Simulation summary

P in place of N at the 180° domain wall on (21-30) in wurtzite AlN, an IDB* with a kink every 2½ cells, whose step moves those kinks, charge 0, one defect per 82 Å² of wall / r2SCAN on r2SCAN+rVV10 geometries (remark: not checked against measurements; a deeper place may be missing) / domain-wall binding energy of the defect (positive = bound): 0.057 eV
thermal ALD of Ru on Ru(0001) using Ru(MeCp)2 followed by (CH3)3CNH2, doses: 10 Pa for 2 s then 100 Pa for 10 s, with 5 s purges / a mean-field microkinetic model on r2SCAN+rVV10//rev-vdW-DF2 (worse than guessing on published processes) (remark: this model missed its lab check; the model has no sink for the precursor's carbon, so any that stays limits growth; no growth of Ru, with solid C favoured; that may be false, as this functional puts deposition too far uphill) / net GPC (Ru, 100 °C): 0.00 atoms/nm² / net GPC (Ru, 200 °C): 0.00 atoms/nm² / net GPC (Ru, 300 °C): 0.00 atoms/nm² / net GPC (Ru, 400 °C): 0.00 atoms/nm²
surface dissociation step TiH(NH)F* + * → Ti(NH)F* + H* on N/Ti-terminated TiN(100) / rev-vdW-DF2 (remark: this method missed its lab check) / E_a from the adsorbed reactant: 1.45 eV
β-Si3N4, iron in an interstitial position, charge +2, spin 2, about Ci symmetry, nucleus: Si with 4 N at 1.70 to 1.77 Å, 2.83 Å from the atom with the most spin, mean of 2 alike, the higher in isotropic coupling's size of 2 such / HSE06 (remark: the isotropic part lacks core polarization) / isotropic hyperfine constant a(²⁹Si): -0.23 MHz / axial spin-dipolar term b of the ²⁹Si A-tensor (A∥ = a_iso + 2b): -0.63 MHz